Simulation summary

vacancy-ordered double perovskite rubidium hexachlorotitanate by HSE -> computed E_g (direct) 3.48 eV
HgGaAsS (No. 160) by HSE -> computed E_gap 0.8 eV